Relaxed structures from a DFT study of these cases:
- an O vacancy with added H near the interface of orthorhombic HfO2(100) on amorphous SiO2
- an O vacancy near the interface of orthorhombic HfO2(100) on amorphous SiO2

They can include metastable forms and reference structures, such as a clean host or a free molecule. Learned potentials proposed many of the starting structures, and made any amorphous part.

A periodic cell (HHf50O173Si37, charge -1), relaxed in r2SCAN:
261
Lattice="11.2608 0 0 0.0512 11.2991 0 0 0 25.829" pbc="T T T"
O 11.155 10.228 0.016
O 6.702 1.073 0.121
O 2.859 6.02 0.167
O 4.919 7.644 0.212
O 9.27 1.903 0.274
O 0.327 6.769 0.317
O 7.226 8.85 0.251
O 4.859 4.151 0.391
O 2.44 10.926 0.379
Hf 2.395 1.846 0.943
Hf 9.064 4.117 0.935
Hf 1.078 4.962 0.958
Hf 3.537 9.312 1.103
Hf 11.245 8.585 1.179
Hf 5.867 2.793 1.331
Hf 4.612 5.872 1.286
Hf 6.804 10.691 1.25
Hf 10.421 0.618 1.425
Hf 8.189 7.389 1.394
O 8.756 10.71 1.724
O 4.219 1.596 1.761
O 10.858 3.68 1.817
O 6.551 6.19 1.851
O 1.843 8.42 1.877
O 0.949 1.091 2.433
O 7.664 3.318 2.387
O 2.011 3.397 2.411
O 5.306 10.049 2.379
O 8.856 5.592 2.549
O 9.888 7.904 2.538
O 3.206 5.564 2.648
O 4.141 7.878 2.636
O 6.456 1.012 2.701
O 10.991 10.195 2.66
O 0.713 6.101 2.93
O 5.285 4.001 3
O 7.473 8.643 2.968
O 3.011 10.665 2.999
O 9.763 1.619 3.094
Hf 4.593 0.505 3.598
Hf 0.264 2.842 3.599
Hf 7.026 5.107 3.627
Hf 2.413 7.296 3.61
Hf 9.241 9.661 3.705
Hf 7.917 1.807 3.994
Hf 3.422 4.062 4.01
Hf 10.261 6.282 4.005
Hf 5.624 8.561 3.954
Hf 1.257 10.835 3.974
O 3.474 1.959 4.43
O 10.286 4.218 4.479
O 5.793 6.499 4.451
O 1.235 8.74 4.482
O 8.062 11.055 4.5
O 0.503 1.289 4.995
O 7.262 3.555 5.018
O 9.52 8.077 5.02
O 5.029 10.313 4.995
O 2.726 5.804 5.091
O 1.662 3.543 5.183
O 8.425 5.808 5.167
O 3.911 8.048 5.231
O 10.675 10.338 5.246
O 6.149 1.287 5.277
O 6.913 8.798 5.649
O 9.115 2.015 5.727
O 4.654 4.245 5.7
O 0.157 6.504 5.728
O 2.441 11.031 5.702
Hf 2.288 1.793 6.254
Hf 9.062 4.068 6.252
Hf 4.532 6.337 6.281
Hf 0.073 8.602 6.264
Hf 6.822 10.85 6.263
Hf 10.301 0.628 6.604
Hf 5.844 2.859 6.625
Hf 1.359 5.112 6.639
Hf 8.075 7.417 6.562
Hf 3.595 9.614 6.627
O 4.118 1.729 7.144
O 10.894 3.953 7.106
O 6.384 6.225 7.08
O 1.885 8.474 7.131
O 8.636 10.77 7.136
O 0.825 1.127 7.564
O 3.128 5.627 7.641
O 9.865 7.915 7.587
O 5.377 10.196 7.602
O 7.619 3.415 7.674
O 1.996 3.357 7.838
O 8.711 5.656 7.755
O 10.982 10.185 7.835
O 6.51 1.148 7.932
O 4.246 7.931 7.852
O 7.503 8.549 8.286
O 9.734 1.717 8.387
O 5.267 3.929 8.376
O 0.747 6.16 8.433
O 3.046 10.777 8.354
Hf 4.733 0.621 8.909
Hf 0.185 2.875 8.888
Hf 6.918 5.19 8.876
Hf 9.209 9.726 8.902
Hf 2.45 7.341 8.976
Hf 10.089 6.361 9.104
Hf 5.691 8.656 9.235
Hf 1.195 10.813 9.173
Hf 7.913 1.951 9.341
Hf 3.454 3.968 9.262
O 5.678 6.572 9.643
O 1.209 8.781 9.619
O 10.155 4.252 9.681
O 3.533 1.949 9.904
O 8.296 11.257 9.935
O 0.608 1.25 10.083
O 9.561 8.132 10.125
O 2.903 5.701 10.162
O 5.177 10.421 10.176
O 8.297 5.987 10.316
O 7.299 3.719 10.392
O 1.579 3.558 10.48
O 3.872 8.163 10.536
O 10.716 10.312 10.476
O 6.169 1.448 10.6
O 7.005 8.928 10.888
O 4.686 4.231 11.03
O 9.121 2.234 11.146
O 10.793 6.273 11.103
O 2.363 10.921 11.059
Hf 0.304 8.235 11.327
Hf 2.207 1.641 11.445
Hf 4.509 6.359 11.407
Hf 9.089 4.362 11.453
Hf 9.918 0.454 11.639
Hf 1.293 5.406 11.632
Hf 6.667 10.91 11.652
Hf 8.277 7.592 11.767
Hf 5.953 3.072 12.105
O 6.413 6.383 12.122
Hf 3.197 9.44 12.155
O 0.353 1.517 12.546
O 10.823 4.017 12.495
O 8.421 11.003 12.524
O 9.933 8.484 12.743
O 3.068 5.813 12.765
O 3.501 1.177 12.921
O 8.815 5.921 12.986
O 5.111 10.41 13.027
O 6.115 1.297 13.127
O 4.623 7.755 13.121
O 1.954 3.322 13.168
O 7.525 3.884 13.191
Si 0.348 2.922 13.333
O 7.305 8.342 13.445
O 0.808 6.124 13.53
Si 6.121 7.289 13.508
O 10.728 10.813 13.489
O 4.616 3.536 13.62
Si 4.774 0.564 13.724
H 0.332 11.102 13.814
Si 7.846 5.233 14.111
Si 10.229 9.337 14.071
O 2.604 9.922 14.06
Si 2.272 6.201 14.179
Si 3.18 3.583 14.312
O 6.528 6.105 14.594
O 11.122 2.717 14.823
O 0.273 8.773 14.814
O 2.756 4.941 15.085
O 2.551 7.488 15.104
Si 1.871 8.954 15.099
O 9.07 9.5 15.178
O 4.732 0.721 15.364
O 2.859 2.438 15.434
O 8.707 5.024 15.473
O 0.441 0.325 15.95
Si 11.093 1.806 16.143
Si 4.088 1.887 16.316
O 9.527 1.616 16.516
O 5.047 3.201 16.532
O 9.57 7.337 16.541
O 1.83 9.53 16.644
Si 9.411 5.747 16.743
Si 9.202 8.909 16.68
O 10.8 4.974 17.061
Si 0.611 10.477 17.12
O 0.603 2.617 17.308
O 7.497 3.088 17.279
O 10.446 9.708 17.376
O 7.79 9.108 17.488
Si 6.042 3.59 17.739
O 3.661 1.436 17.829
Si 8.692 2.154 17.786
Si 11.074 3.77 18.12
O 8.632 5.54 18.132
O 6.1 5.155 18.186
O 0.933 11.297 18.482
O 8.061 0.897 18.573
O 9.722 3.04 18.683
Si 7.07 8.882 18.941
O 5.583 2.724 19.028
Si 7.349 5.789 19.042
O 5.449 9.005 19.171
Si 4.248 1.853 19.298
O 0.684 4.271 19.356
O 7.337 7.358 19.369
O 1.238 6.865 19.662
Si 8.42 0.1 19.928
O 7.747 9.957 19.947
Si 0.337 10.926 19.938
O 0.532 9.342 20.041
O 10.046 11.239 20.035
O 4.681 0.524 20.09
O 3.304 2.675 20.352
Si 1.16 5.406 20.366
O 3.057 8.685 20.371
O 7.499 5.032 20.455
Si 1.52 8.2 20.541
Si 4.659 8.748 20.585
O 2.641 5.111 20.908
O 0.999 0.454 21.108
O 7.978 1.001 21.17
O 5.091 4.369 21.176
O 5.166 7.402 21.33
Si 3.58 3.911 21.402
Si 4.676 0.167 21.674
Si 6.578 4.619 21.715
O 0.181 5.486 21.657
O 5.029 9.892 21.673
O 1.05 7.916 22.068
O 3.264 0.455 22.341
O 7.189 3.269 22.327
Si 7.236 1.67 22.403
Si 1.693 0.679 22.534
O 5.758 1.034 22.499
O 6.483 5.775 22.845
Si 0.44 6.599 22.814
Si 5.439 7.016 22.884
O 3.39 3.673 22.999
O 1.396 2.159 23.117
O 4.059 6.681 23.632
O 1.236 10.895 23.636
O 8.095 1.365 23.746
O 10.335 6.759 23.651
O 6.141 8.231 23.716
O 1.6 6.199 23.845
Si 2.518 2.859 24.108
Si 2.8 6.958 24.652
O 3.313 1.739 24.931
O 2.627 8.488 25.133
Si 7.904 1.911 25.236
Si 10.131 6.434 25.245
Si 5.845 8.685 25.224
Si 1.142 11.072 25.226
O 1.876 3.587 25.462
O 10.629 4.785 25.488
O 7.412 3.414 25.575
O 5.175 10.11 25.604
O 0.582 1.243 25.736
O 8.585 5.89 25.782
O 9.633 7.984 25.823

A periodic cell (HHf50O173Si37, charge -1), relaxed in r2SCAN:
261
Lattice="11.2608 0 0 0.0512 11.2991 0 0 0 25.829" pbc="T T T"
O 11.147 10.221 0.013
O 6.694 1.069 0.113
O 2.856 6.014 0.154
O 4.914 7.64 0.211
O 9.263 1.894 0.265
O 0.325 6.762 0.312
O 7.22 8.844 0.253
O 4.854 4.146 0.387
O 2.432 10.918 0.377
Hf 2.388 1.837 0.944
Hf 9.059 4.109 0.93
Hf 1.076 4.956 0.955
Hf 3.531 9.306 1.103
Hf 11.24 8.577 1.175
Hf 6.796 10.688 1.244
Hf 5.861 2.787 1.324
Hf 4.604 5.866 1.281
Hf 10.413 0.61 1.419
Hf 8.183 7.38 1.392
O 8.748 10.701 1.719
O 4.213 1.591 1.761
O 10.852 3.674 1.813
O 6.543 6.183 1.85
O 1.838 8.411 1.875
O 0.94 1.082 2.429
O 7.657 3.311 2.381
O 2.004 3.388 2.412
O 5.304 10.041 2.379
O 9.883 7.895 2.535
O 3.194 5.555 2.64
O 8.849 5.584 2.55
O 4.135 7.87 2.638
O 6.45 1.008 2.691
O 10.984 10.187 2.653
O 0.705 6.093 2.93
O 5.278 3.994 2.998
O 7.468 8.626 2.971
O 3.007 10.657 2.992
O 9.755 1.613 3.088
Hf 4.59 0.498 3.594
Hf 0.256 2.835 3.595
Hf 7.018 5.1 3.624
Hf 2.405 7.287 3.608
Hf 9.232 9.651 3.7
Hf 7.908 1.799 3.985
Hf 3.415 4.055 4.007
Hf 10.253 6.274 4.005
Hf 5.619 8.55 3.955
Hf 1.252 10.825 3.967
O 3.464 1.951 4.426
O 10.279 4.209 4.479
O 5.787 6.488 4.455
O 1.228 8.731 4.478
O 8.05 11.048 4.486
O 0.495 1.279 4.988
O 7.255 3.547 5.016
O 9.512 8.068 5.019
O 5.02 10.303 4.991
O 2.718 5.795 5.089
O 1.653 3.536 5.184
O 8.417 5.8 5.173
O 3.91 8.035 5.238
O 10.669 10.33 5.231
O 6.134 1.282 5.263
O 6.905 8.788 5.649
O 9.104 2.009 5.723
O 4.646 4.238 5.7
O 0.147 6.492 5.732
O 2.434 11.019 5.697
Hf 2.286 1.783 6.246
Hf 9.052 4.059 6.252
Hf 4.524 6.324 6.287
Hf 0.064 8.594 6.26
Hf 6.806 10.844 6.255
Hf 10.291 0.617 6.583
Hf 5.847 2.851 6.621
Hf 1.349 5.101 6.637
Hf 8.064 7.409 6.565
Hf 3.586 9.598 6.63
O 4.111 1.735 7.14
O 10.88 3.942 7.111
O 6.375 6.211 7.094
O 1.877 8.453 7.121
O 8.63 10.753 7.104
O 0.81 1.126 7.55
O 3.115 5.613 7.638
O 9.857 7.903 7.587
O 5.368 10.188 7.598
O 7.62 3.404 7.678
O 1.984 3.346 7.835
O 8.707 5.648 7.77
O 10.975 10.181 7.81
O 6.498 1.147 7.909
O 4.236 7.921 7.875
O 7.484 8.53 8.29
O 3.034 10.79 8.335
O 9.726 1.694 8.391
O 5.272 3.923 8.376
O 0.731 6.146 8.453
Hf 4.73 0.61 8.899
Hf 0.172 2.865 8.883
Hf 6.923 5.169 8.885
Hf 9.184 9.729 8.883
Hf 2.424 7.327 8.991
Hf 10.066 6.367 9.122
Hf 1.182 10.839 9.133
Hf 3.458 3.949 9.243
Hf 5.682 8.632 9.254
Hf 7.914 1.9 9.351
O 1.235 8.828 9.586
O 10.191 4.267 9.716
O 5.68 6.544 9.674
O 8.158 11.192 9.849
O 3.517 1.94 9.885
O 0.616 1.254 10.079
O 9.51 8.134 10.118
O 2.924 5.687 10.157
O 5.132 10.396 10.168
O 8.31 5.951 10.344
O 7.296 3.687 10.394
O 10.684 10.318 10.436
O 1.58 3.578 10.46
O 6.135 1.436 10.589
O 3.874 8.123 10.594
O 6.953 8.871 10.934
O 4.673 4.206 11.042
O 10.808 6.356 11.149
O 2.34 10.914 11.062
O 9.132 2.199 11.162
Hf 0.281 8.315 11.27
Hf 2.211 1.628 11.45
Hf 4.534 6.32 11.43
Hf 9.082 4.307 11.464
Hf 1.292 5.403 11.522
Hf 6.654 10.886 11.625
Hf 10.01 0.412 11.744
Hf 8.285 7.571 11.805
Hf 5.969 3.038 12.095
Hf 3.198 9.458 12.144
O 6.433 6.309 12.154
O 0.399 1.609 12.518
O 10.874 4.091 12.48
O 8.39 10.993 12.454
O 2.924 5.888 12.731
O 9.952 8.429 12.76
O 3.509 1.19 12.92
O 8.845 5.874 13.009
O 5.088 10.379 13.019
O 6.104 1.267 13.124
O 1.99 3.411 13.18
O 7.566 3.822 13.197
O 4.63 7.615 13.217
Si 0.389 2.983 13.326
O 10.792 10.809 13.377
O 7.313 8.263 13.497
O 4.658 3.563 13.607
Si 6.147 7.191 13.559
Si 4.764 0.537 13.724
O 0.796 6.067 13.759
Si 10.278 9.448 14.004
O 2.655 9.911 14.049
Si 7.888 5.161 14.131
H 0.09 6.64 14.085
Si 2.382 6.259 14.241
Si 3.232 3.604 14.308
O 6.566 6.007 14.635
O 11.137 2.79 14.806
O 0.275 8.727 14.768
O 2.91 4.997 15.086
Si 1.851 9.015 15.091
O 9.111 9.553 15.133
O 2.545 7.539 15.167
O 4.712 0.712 15.363
O 2.876 2.475 15.426
O 8.777 4.975 15.478
O 0.41 0.364 15.953
Si 11.091 1.849 16.108
Si 4.086 1.887 16.316
O 9.521 1.701 16.477
O 5.065 3.186 16.532
O 9.552 7.344 16.478
Si 9.198 8.931 16.618
O 1.797 9.591 16.629
Si 9.419 5.762 16.747
O 10.829 5.04 17.095
Si 0.57 10.525 17.112
O 0.615 2.66 17.272
O 7.501 3.11 17.317
O 7.778 9.105 17.434
O 10.426 9.714 17.364
O 3.64 1.449 17.827
Si 8.719 2.188 17.783
Si 6.036 3.591 17.754
Si 11.105 3.799 18.115
O 8.618 5.558 18.118
O 6.082 5.159 18.193
O 0.826 0.039 18.483
O 8.132 0.904 18.558
O 9.751 3.074 18.68
Si 7.067 8.892 18.893
O 5.568 2.72 19.035
Si 7.338 5.804 19.033
O 5.447 9.012 19.147
Si 4.227 1.857 19.301
O 7.331 7.373 19.343
O 0.732 4.273 19.352
O 1.275 6.869 19.66
Si 8.43 0.1 19.921
O 7.744 9.966 19.897
Si 0.335 10.928 19.946
O 0.564 9.347 20.011
O 4.648 0.52 20.083
O 10.044 11.21 20.114
O 3.296 2.681 20.365
O 7.497 5.054 20.449
Si 1.184 5.413 20.367
O 3.076 8.7 20.393
Si 1.54 8.209 20.539
Si 4.682 8.759 20.576
O 2.656 5.121 20.935
O 1.022 0.451 21.104
O 7.946 1.001 21.148
O 5.101 4.36 21.183
O 5.185 7.41 21.321
Si 3.588 3.912 21.416
O 0.183 5.497 21.641
Si 4.678 0.169 21.669
Si 6.588 4.628 21.712
O 5.077 9.903 21.658
O 1.041 7.928 22.059
O 7.216 3.282 22.317
O 3.271 0.418 22.361
Si 7.23 1.682 22.389
Si 1.701 0.667 22.537
O 5.74 1.073 22.483
O 6.486 5.78 22.846
Si 0.436 6.607 22.804
Si 5.442 7.022 22.878
O 3.403 3.671 23.013
O 1.411 2.151 23.116
O 4.058 6.688 23.62
O 10.333 6.755 23.646
O 1.224 10.889 23.634
O 8.083 1.361 23.733
O 6.141 8.234 23.716
O 1.598 6.206 23.832
Si 2.526 2.852 24.113
Si 2.799 6.958 24.643
O 3.317 1.732 24.939
O 2.625 8.486 25.132
Si 7.896 1.905 25.225
Si 10.129 6.426 25.24
Si 5.841 8.681 25.224
Si 1.134 11.065 25.223
O 1.874 3.578 25.465
O 10.626 4.778 25.484
O 7.407 3.409 25.569
O 5.17 10.105 25.604
O 0.576 1.236 25.733
O 8.581 5.882 25.78
O 9.629 7.975 25.819

A periodic cell (HHf50O173Si37, charge -1), relaxed in r2SCAN:
261
Lattice="11.2608 0 0 0.0512 11.2991 0 0 0 25.829" pbc="T T T"
O 11.155 10.221 0.01
O 6.694 1.062 0.122
O 2.858 6.011 0.181
O 4.917 7.63 0.213
O 7.219 8.841 0.245
O 9.262 1.896 0.279
O 0.321 6.761 0.323
O 4.848 4.14 0.4
O 2.438 10.917 0.381
Hf 2.391 1.84 0.942
Hf 9.058 4.111 0.936
Hf 1.072 4.952 0.956
Hf 3.529 9.3 1.107
Hf 11.238 8.579 1.176
Hf 5.862 2.784 1.338
Hf 4.609 5.862 1.295
Hf 6.797 10.68 1.252
Hf 10.417 0.608 1.423
Hf 8.181 7.381 1.391
O 8.752 10.695 1.72
O 4.212 1.588 1.768
O 10.85 3.671 1.819
O 6.549 6.177 1.855
O 1.832 8.417 1.89
O 0.943 1.081 2.433
O 7.66 3.312 2.396
O 2.004 3.39 2.407
O 5.302 10.045 2.391
O 8.851 5.582 2.547
O 9.879 7.895 2.534
O 4.135 7.871 2.638
O 6.454 1.007 2.696
O 3.206 5.556 2.661
O 10.987 10.184 2.662
O 0.709 6.09 2.93
O 5.281 3.987 3.009
O 7.461 8.632 2.966
O 3.007 10.657 3.008
O 9.755 1.605 3.096
Hf 4.592 0.503 3.602
Hf 0.253 2.831 3.6
Hf 7.025 5.092 3.629
Hf 2.406 7.288 3.615
Hf 9.229 9.651 3.701
Hf 7.911 1.799 3.998
Hf 3.409 4.047 4.011
Hf 10.254 6.268 4.002
Hf 5.614 8.557 3.963
Hf 1.252 10.822 3.977
O 3.457 1.944 4.433
O 10.274 4.203 4.484
O 5.781 6.489 4.45
O 1.245 8.734 4.514
O 8.043 11.044 4.493
O 0.491 1.274 4.999
O 7.253 3.544 5.03
O 9.512 8.065 5.013
O 5.014 10.308 5.012
O 2.717 5.792 5.098
O 1.645 3.533 5.174
O 8.418 5.794 5.169
O 3.887 8.043 5.234
O 10.66 10.325 5.24
O 6.129 1.28 5.261
O 9.108 2 5.737
O 4.63 4.228 5.705
O 0.155 6.494 5.711
O 6.899 8.785 5.651
O 2.426 11.019 5.714
Hf 2.27 1.785 6.255
Hf 9.048 4.063 6.268
Hf 4.541 6.319 6.26
Hf 11.297 8.591 6.265
Hf 6.809 10.845 6.258
Hf 10.291 0.607 6.606
Hf 5.836 2.845 6.633
Hf 1.343 5.103 6.632
Hf 8.069 7.394 6.572
Hf 3.585 9.622 6.637
O 4.095 1.7 7.15
O 10.884 3.941 7.117
O 6.382 6.181 7.074
O 8.636 10.74 7.103
O 1.846 8.504 7.233
O 0.814 1.099 7.571
O 9.846 7.889 7.571
O 5.365 10.186 7.627
O 7.611 3.402 7.687
O 3.12 5.64 7.65
O 1.985 3.354 7.82
O 8.718 5.64 7.781
O 4.243 7.908 7.809
O 10.993 10.118 7.829
O 6.484 1.15 7.89
O 7.464 8.498 8.274
O 9.72 1.676 8.401
O 5.258 3.918 8.378
O 0.755 6.213 8.376
O 3.01 10.717 8.391
Hf 4.727 0.601 8.915
Hf 0.178 2.848 8.885
Hf 6.919 5.187 8.892
Hf 2.489 7.329 8.89
Hf 9.143 9.724 8.896
Hf 10.123 6.343 9.158
Hf 5.675 8.649 9.244
Hf 1.141 10.787 9.214
Hf 7.894 1.922 9.341
Hf 3.445 3.94 9.261
O 5.641 6.559 9.633
O 10.165 4.217 9.711
H 0.11 8.514 9.822
O 8.031 11.197 9.794
O 3.506 1.912 9.874
O 1.078 8.604 9.977
O 0.635 1.225 10.067
O 2.807 5.689 10.15
O 9.595 8.114 10.082
O 5.065 10.396 10.245
O 8.33 5.968 10.346
O 10.556 10.447 10.309
O 1.593 3.486 10.449
O 7.279 3.714 10.401
O 3.813 8.172 10.42
O 6.099 1.475 10.562
O 6.976 8.909 10.867
O 4.614 4.226 11.025
O 11.001 6.247 11.067
O 2.266 10.838 11.096
O 9.1 2.195 11.163
Hf 2.216 1.573 11.442
Hf 4.415 6.394 11.389
Hf 9.074 4.318 11.466
Hf 6.688 10.952 11.588
Hf 10.013 0.437 11.721
Hf 1.353 5.213 11.706
Hf 8.309 7.622 11.749
Hf 5.921 3.101 12.101
O 6.355 6.351 12.089
Hf 0.668 7.916 12.163
Hf 3.45 9.515 12.157
O 8.412 10.967 12.421
O 0.41 1.613 12.498
O 10.82 4.072 12.588
O 9.893 8.472 12.755
O 3.577 1.176 12.857
O 3.194 5.661 12.878
O 8.811 5.926 12.959
O 4.647 7.814 13.046
O 6.163 1.325 13.098
O 5.215 10.425 13.072
O 1.937 3.435 13.208
O 7.518 3.889 13.18
Si 0.353 2.935 13.379
O 7.317 8.32 13.428
O 10.754 10.899 13.401
O 0.932 6.331 13.539
Si 6.13 7.275 13.454
Si 4.834 0.596 13.726
O 4.632 3.529 13.663
Si 10.272 9.505 13.963
O 2.817 10.047 14.043
Si 7.837 5.243 14.088
Si 2.422 6.272 14.215
Si 3.192 3.67 14.338
O 0.462 8.779 14.377
O 6.509 6.106 14.567
O 11.11 2.692 14.849
Si 1.993 9.042 14.96
O 2.706 7.578 15.098
O 2.739 4.999 15.174
O 9.225 9.552 15.19
O 4.77 0.794 15.355
O 2.852 2.48 15.412
O 8.699 5.03 15.447
O 0.397 0.308 16.005
Si 11.051 1.778 16.166
Si 4.084 1.943 16.298
O 9.479 1.626 16.532
O 5.014 3.277 16.529
O 9.627 7.327 16.464
O 1.796 9.51 16.517
Si 9.418 5.75 16.709
Si 9.266 8.895 16.661
O 10.79 4.955 17.035
Si 0.641 10.448 17.122
O 0.562 2.584 17.341
O 7.47 3.143 17.261
O 10.509 9.635 17.417
O 7.842 9.078 17.464
Si 6.019 3.651 17.73
O 3.66 1.472 17.806
Si 8.646 2.197 17.788
Si 11.052 3.771 18.12
O 8.63 5.596 18.099
O 6.093 5.215 18.179
O 1.063 11.181 18.505
O 7.981 0.97 18.595
O 9.68 3.082 18.686
Si 7.103 8.893 18.92
O 5.562 2.779 19.015
Si 7.358 5.823 19.031
O 5.476 9.012 19.149
Si 4.243 1.883 19.277
O 0.669 4.293 19.344
O 7.363 7.383 19.398
O 1.23 6.885 19.671
O 10.021 0.01 19.869
Si 8.437 0.134 19.897
O 7.78 9.983 19.909
Si 0.352 10.918 19.933
O 4.689 0.549 20.055
O 0.476 9.341 20.163
O 3.294 2.685 20.344
O 3.052 8.717 20.334
O 7.499 5.035 20.429
Si 1.155 5.418 20.359
Si 1.526 8.209 20.566
Si 4.661 8.762 20.554
O 2.638 5.117 20.899
O 0.961 0.475 21.116
O 8.055 0.972 21.204
O 5.088 4.372 21.176
O 5.138 7.415 21.319
Si 3.574 3.917 21.397
Si 4.679 0.185 21.637
O 5.034 9.91 21.637
Si 6.582 4.623 21.692
O 0.182 5.485 21.657
O 1.129 7.88 22.104
O 3.264 0.468 22.304
O 7.208 3.272 22.291
Si 7.258 1.672 22.387
Si 1.692 0.684 22.527
O 5.772 1.046 22.454
O 6.484 5.787 22.817
Si 0.461 6.578 22.828
Si 5.426 7.019 22.869
O 3.385 3.674 22.994
O 1.394 2.159 23.12
O 4.054 6.668 23.63
O 1.255 10.894 23.633
O 8.086 1.376 23.749
O 10.351 6.757 23.653
O 6.121 8.235 23.708
O 1.601 6.153 23.872
Si 2.519 2.858 24.106
Si 2.801 6.939 24.659
O 3.313 1.735 24.929
O 2.621 8.47 25.141
Si 7.894 1.906 25.242
Si 10.129 6.428 25.244
Si 5.835 8.676 25.223
Si 1.144 11.066 25.222
O 1.875 3.579 25.464
O 10.623 4.778 25.489
O 7.402 3.408 25.586
O 5.165 10.098 25.613
O 0.58 1.235 25.735
O 8.581 5.883 25.779
O 9.628 7.978 25.819
